First-principles data

- Ni at the (20-21)[1-210] symmetric tilt grain boundary in hcp Ru, 1.39 solute atoms per nm²: DFT-r2SCAN (remark: this method missed its lab check) segregation energy from its most stable site in bulk Ru (negative if bound) (most stable site) -0.41 eV